MPB, on r2SCAN with the gap of HSE06 gives Zn3AlSbTe3 in Pmn21 a min. pitch of two adjacent waveguides operating at 633 nm of 511 nm.
MPB, on r2SCAN with the gap of HSE06 gives HP-Bi₂O₃ a min. pitch of two adjacent waveguides operating at 633 nm of 683 nm.